Computed values

Calculations on a substrate-free HfO2 film with a thickness of 5 cation layers, cut parallel to the (111) plane of the polar Pca21 crystal (c as the polar axis, 4 O removed from each side per 45 Å² cell, 2 F added for every O removed) with PBEsol on r²SCAN+rVV10 geometries (remark: not checked against measurements; includes the effect of the field from its faces' net charge) yield an excess energy per surface area (mean of both faces, relative to the crystal and free HF and H2O at 0 K) of -0.790 J/m², an energy relative to the bulk monoclinic (P21/c) phase and free HF and H2O at 0 K of -161.4 meV per cation and an energy change from the bare film (per O replaced by 2 F, taking up HF and giving off H2O, negative if favorable) of -1.550 eV.
With r²SCAN on r²SCAN+rVV10 geometries, we obtain for a vacuum-separated Hf0.5Zr0.5O2 (001) slab containing 2 cation planes and constructed from the tetragonal structure (space group P42/nmc) (indices based on a 3.6 × 3.6 × 5.2 Å unit cell, alternating Hf/Zr layers, 2 substitution(s) of 2 F for one O per 26 Å² on each side) (remark: not checked against measurements; the film left that phase as it relaxed, and what it became depends on the search) an excess energy per surface area (mean of both faces, relative to the crystal and free HF and H2O at 0 K) of -1.521 J/m², an energy relative to the bulk monoclinic (P21/c) phase and free HF and H2O at 0 K of -1103.0 meV per cation and a magnitude of the difference between its faces' vacuum levels of 0.00 eV.
Calculations on a free-standing (001) film of 4 cation layers cut from polar orthorhombic (Pca21) ZrO2 (polar axis c, with 2 × (O replaced by 2 F) on each face per 27 Å² cell, faces named by its polarization as cut) with r²SCAN+rVV10 (remark: not checked against measurements; the film left that phase as it relaxed, and what it became depends on the search) yield an excess energy per surface area (mean of both faces, relative to the crystal and free HF and H2O at 0 K) of -1.430 J/m², an energy relative to the bulk monoclinic (P21/c) phase and free HF and H2O at 0 K of -560.9 meV per cation and a vacuum level at the polarization's positive face minus that at its negative face of 0.00 eV.